Computed values

formula  space group  system  functional  remark  result
SnSi₃O₈  Cmmm  constrained to the GeSi₃O₈ lattice  DFT (PBEsol)  -  mean electron effective mass 0.41 electron masses
TiCrAlC  P3m1  uniaxial strain ∥ [0001]: -1.5%  SevenNet-0 (machine-learned potential)  -  energy relative to the unstrained cell 1.590 meV/atom; uniaxial stress, positive in tension -2.681 GPa
Li6In5Al  P3m1  -  DFT-LDA  -  density of states within about 0.4 eV of the Fermi level 0.188 states/eV per atom
AuBiNb₂O₆  Pmm2  under biaxial strain of -4.5% in the (100) plane, other dimensions fixed  DFT (PBEsol)  -  calculated smallest direct gap 0.741 eV
L10 PdHg  -  under biaxial strain of +4.5% in the (001) plane, other dimensions fixed  DFT (PBE)  without LO-TO splitting  highest zone-center phonon frequency 110 cm⁻¹
molybdenum(IV) telluride (MoTe₂)  -  atomically thin sheet  DFT-LDA  -  mean electron effective mass 0.56 electron masses
arsenic(III) selenide (As₂Se₃)  -  atomically thin sheet, in-plane εxx = εyy = +2.4%  DFT (PBEsol)  -  ionization potential 5.37 eV
W₃MoO₁₂  I4mm  under 4 GPa  DFT (PBEsol)  doubtful  hole mass (harmonic mean over directions) 1.630 m_e
Ta₄AlGeC₂  P6̄m2  -  AM05  -  density of states within about 0.2 eV of the Fermi level 0.358 states/eV per atom
Ti2B  Fd-3m  -  DFT (PBEsol)  -  volume 14.1 Å³ per atom
PdMn  P4/mmm  -  LAK  -  net magnetic moment 0.00 μB per atom
TiTa4VC4  C2/m  -1% biaxial strain in the (001) plane  DFT (PBEsol)  -  volume 11.8 Å³ per atom
Si  -  sheet  r2SCAN meta-GGA  -  lowest optical phonon at the zone centre (negative if imaginary) -99.64 cm⁻¹
lanthanum silver oxysulfide (LaAgOS)  P3m1  -  r2SCAN meta-GGA  -  formation energy -1.96 eV per atom
Nb₂CSi  Pmmn  under 12 GPa  LDA (VWN)  -  calculated band gap 0.00 eV
TaV₂MoCN₃  P3m1  -  PBE+rVV10L  doubtful: it includes the strain energy of another functional's geometry  formation energy -0.78 eV per atom